Calculated properties

Q: What does DFT-r2SCAN give for the (010) TlHfS2Cl surface [P2_1/m] (12.8 Å thick film)?
A: The ionization energy is 5.88 eV.

Q: What does vdW-DF2 give for the (110) AuSbTe surface [C2/c] (4.2 Å thick film)?
A: The ionization energy is 4.84 eV.

Q: What does rVV10 give for an ultrathin sheet of AsP [P2_1/m] (1 monolayer)?
A: The ionization energy is 5.58 eV.

Q: What does N12-SX give for a (10-10)-oriented slab of PbSnS2 (lead tin sulfide) (roughly 8 Å in thickness, corresponding to a {211} face of the cubic parent)?
A: The ionization energy is 4.45 eV.

Q: What does DFT-HSE06 give for a (110) slab of silver(I) chloride (AgCl) [P4_2/mnm] (17.5 Å thick film) (remark: doubtful: the cells may differ in a second way, such as a distortion that only some of them made, so their differences needn't come from the stated change)?
A: The ionization energy is 7.31 eV.
As measured, AgCl (Fm-3m) has an ionisation energy of 7.55 eV (UPS).

Q: What does DFT (LDA) give for a (100) slab of Hg3ZnSe4 (mercury zinc selenide) [I-42m] (9.0 Å thick film)?
A: The ionization energy is 5.82 eV.

Q: What does HISS give for the (11-20) B4P2AsSb surface [R3m] (6.7 Å thick film)?
A: The ionization energy is 5.83 eV.

Q: What does DFT (LDA) give for the (11-20) surface of Rb4SeTe [R-3m] (11.6 Å film)?
A: The ionization energy is 3.53 eV.

Q: What does DFT-r2SCAN give for a sheet of ScPS4?
A: The ionization energy is 6.79 eV.

Task: estimate the HISS result for the (010) RbAu2PSe4 surface [I222] (12.0 Å thick film).
Answer: ionization energy 6.15 eV

Q: What does WC give for a (100) slab of CaAl2Se4 (calcium aluminum selenide) [I422] (3.7 Å thick film)?
A: The ionization energy is 5.93 eV.

Q: What does HISS give for the (100) Rb2N3I surface [P4/mbm] (15.5 Å thick film)?
A: The ionization energy is 6.35 eV.

Q: What does SCAN+rVV10 give for a (11-20) slab of Li2MgZnN2 (lithium magnesium zinc nitride) [R3m] (6.9 Å thick film)?
A: The ionization energy is 3.43 eV.

Q: What does DFT-PBEsol give for the (11-20) surface of SrBeSbH [P3m1] (16.8 Å film)?
A: The ionization energy is 4.31 eV.

Task: estimate the r2SCAN+D3(BJ)-ATM result for an ultrathin sheet of In5Ga3Te4Se4 [Cm] (1 monolayer) (remark: doubtful).
Answer: ionization energy 5.40 eV

Task: estimate the DFT-r2SCAN result for the (100) Zn2Sn2GeO8 surface [C2/m] (10.4 Å thick film).
Answer: ionization energy 7.55 eV

Q: What does r2SCAN+D4 give for the point defect V_Si[0] (site 3 of 3) in a sheet of silicon monoarsenide (SiAs) (periodic cell with 36 atoms)?
A: The ionization energy is 5.25 eV.

Task: estimate the DFT-PBEsol result for the (001) surface of SnGe2 [Cmcm] (3.4 Å film, hydrogen-capped).
Answer: ionization energy 4.26 eV

Q: What does DFT (LDA) give for a (010) slab of NaHgSe (sodium mercury selenide) [C2/m] (10.7 Å thick film)?
A: The ionization energy is 5.13 eV.

Task: estimate the DFT-HSE06 result for a (11-20) slab of TlCdInBr6 (thallium cadmium indium bromide) [P312] (10.5 Å thick film).
Answer: ionization energy 7.64 eV

Task: estimate the HSEsol result for the (11-20) surface of RbLiRuF6 [P312] (10.6 Å film) (remark: doubtful).
Answer: ionization energy 7.50 eV

Task: estimate the DFT-PBEsol result for the (100) surface of Ga2Al3P5 [C2] (12.9 Å film).
Answer: ionization energy 5.13 eV

Task: estimate the DFT-PBEsol result for a (010) slab of MgZnTe2 (magnesium zinc telluride) [Pna2_1] (8.9 Å thick film).
Answer: ionization energy 5.65 eV

Task: estimate the DFT-PBEsol result for a (110) slab of CsRbTe3 (cesium rubidium telluride) [Cmc2_1] (6.8 Å thick film).
Answer: ionization energy 4.05 eV

Task: estimate the SCAN+rVV10 result for a (110) slab of KNa2P (potassium sodium phosphide) [Fm-3m] (5.1 Å thick film).
Answer: ionization energy 2.35 eV

Task: estimate the HISS+SOC result for the (001) BaAsF surface [Cmcm] (6.5 Å thick film) (remark: doubtful: this k-mesh is coarse for a metal).
Answer: ionization energy 3.39 eV

Q: What does DFT-r2SCAN give for a (100)-oriented slab of Na2Tl3Br5 (sodium thallium bromide) (~13 Å thick, indexed on the ordered crystal's axes)?
A: The ionization energy is 6.07 eV.

Task: estimate the HISS result for a (100) slab of Sn2Te5 (tin telluride) [C2/m] (17.5 Å thick film).
Answer: ionization energy 5.15 eV

Q: What does DFT-PBEsol give for the (010) monoclinic La2MnNiO6 surface (10.8 Å thick film)?
A: The ionization energy is 4.87 eV.

Task: estimate the DFT-HSE06 result for the (100) surface of Cs2SnBrI3 [Immm] (14.4 Å film).
Answer: ionization energy 4.88 eV

Q: What does HSE06+D3(BJ) give for an ultrathin sheet of yttrium(III) bromide (YBr3) [R-3] (N = 2 layers)?
A: The ionization energy is 8.33 eV.

Q: What does DFT-HSE06 give for the (100) BaCoTe2O8 surface [C2/m] (12.7 Å thick film)?
A: The ionization energy is 6.62 eV.